Computed values

Formula; Symmetry; Functional; Convex hull distance ΔE_hull [meV/atom]; Cohesion energy [eV/atom]; Crystallographic density Dx [g/cc]; Formation energy per atom including spin-orbit coupling [eV/atom]
orthorhombic ordered K₀.₂Na₀.₈I; Immm; r2SCAN+rVV10; 13; 2.78; 3.65; -1.489